Computed values

| formula | symmetry | theory | maximum spin magnetic moment on a single atom [μ_B] |
|---|---|---|---|
| S8SnVW2 | Imm2, #44 | hybrid DFT (HSE06) | 1.444 |